Computed values

| Formula | System | Method | Remark | Energy change of the reaction (products minus reactants) [eV] |
|---|---|---|---|---|
| •Si≡(Ge,O,Si) dangling bond near the interface of the HfO2/SiO2/Si0.75Ge0.25(001) stack with the Si0.75Ge0.25 strained to Si | 0.6 Å into the Si0.75Ge0.25 from interface 1, the upper (001) face of Si0.75Ge0.25 against SiO2, total charge 0, reaction: Si-H + H′2 → Si-H′ + HH′ | RPBE | one path at one site in one model; the same calculation in HSE06 missed its lab check | -0.29 |
| ordinary Si–Si bond in the vicinity of the Si(001)/Si4O5N2 interface | 0.1 Å into the amorphous Si4O5N2 from interface 2, total charge 0, reaction: among the atoms of Si-Si + H2O, a step that breaks Si-Si and O-H and forms Si-H, Si-O and Si-H | RPBE | one path at one site in one model; not checked against measurements | 1.30 |
| an N dangling bond (backed by three Ga) near the interface of Si3N4 on the polar faces of Al0.25Ga0.75N | 0.9 Å into the Al0.25Ga0.75N from interface 2, the N face, (000-1), of Al0.25Ga0.75N against Si3N4, total charge 0, reaction: N-H + H′2 → N-H′ + HH′ | HSE06 hybrid DFT | one path at one site in one model; an end point may not be fully relaxed; the path dips below its end; not checked against measurements | 0.00 |
| O vacancy near the amorphous Al2O3/amorphous InGaZnO4 interface | 1.2 Å into the amorphous Al2O3 from interface 1, total charge +1, reaction: H in the O vacancy → the vacancy + H on a nearby anion | HISS | one path at one site in one model; the reactants have a lower arrangement; the products have a lower arrangement; not checked against measurements | 1.04 |
| a regular Si-O bond near the interface of HfO2/SiO2 on Si(001) | 1.7 Å into the amorphous SiO2 from interface 1, the upper (001) face of Si against SiO2, total charge 0, reaction: among the atoms of Si-O + H2O, a step that breaks Hf-O and O-H and forms O-H and Si-O | r²SCAN+rVV10 | one path at one site in one model; not checked against measurements | 2.38 |
| O vacancy near the amorphous SiO2/amorphous InGaZnO4 interface | 6.3 Å into the amorphous InGaZnO4 from interface 2, total charge +2, reaction: H in the O vacancy + H on a nearby anion → the vacancy + H2 | HISS | one path at one site in one model; the end is hardly a minimum; the reactants have a lower arrangement; not checked against measurements | 0.67 |
| N dangling bond (backed by three Ga) near the interface of Si3N4 on the polar faces of GaN | 0.8 Å into the GaN from interface 2, the N face, (000-1), of GaN against Si3N4, total charge +1, reaction: N-H + H on an anion → bare N + H2 | HSE06 hybrid DFT | one path at one site in one model; the end is hardly a minimum; a lower spin state wasn't relaxed; not checked against measurements | 5.99 |
| a regular Si-O bond near the interface of SiO2 on the polar faces of 4H-SiC | 0.1 Å into the amorphous SiO2 from interface 1, the Si face, (0001), of 4H-SiC against SiO2, total charge 0, reaction: Si-O + H2O → Si-OH + H-O | r²SCAN+rVV10 | one path at one site in one model; the bonds that change differ from those named; not checked against measurements | 5.00 |
| regular network Hf-O bond near the interface of a-InGaZn4O7 with an a-HfO2 overlayer | 0.9 Å into the amorphous HfO2 from interface 1, total charge 0, reaction: Hf-O + H2 → Hf-H + H-O | HISS | one path at one site in one model; an end point may not be fully relaxed; the path dips below its start; not checked against measurements | 0.02 |
| an As dangling bond (backed by one As, one Ga and one In) near the interface of Al2O3 on As-terminated In0.5Ga0.5As(001) | 1.4 Å into the In0.5Ga0.5As from interface 2, the lower As-terminated (001) face of In0.5Ga0.5As against Al2O3, total charge 0, reaction: among the atoms of As• + H2O, a step that breaks O-H and forms As-H | r²SCAN+rVV10 | one path at one site in one model; the reactants have a lower arrangement; not checked against measurements | -0.10 |
| near-interface Ga dangling bond with three N back-bonds at SiO2 on both polar faces of GaN | 0.7 Å into the GaN from interface 1, the Ga face, (0001), of GaN against SiO2, total charge 0, reaction: Ga-H + H′2 → Ga-H′ + HH′ | HISS | one path at one site in one model; an end point may not be fully relaxed; the path dips below its end; not checked against measurements | -0.40 |
| SiO2 on Si0.75Ge0.25(001) strained to the silicon lattice | Si dangling bond (backed by two Si and one Ge, a model of the Pb1 centre) near the interface, 1.0 Å into the Si0.75Ge0.25 from interface 1, total charge -1, reaction: Si-H + H in a bond of the channel → bare Si + H2 | r2SCAN meta-GGA | one path at one site in one model; the bonds that change differ from those named; the reactants have a lower arrangement; the products have a lower arrangement; the same calculation in HSE06 missed its lab check | 0.15 |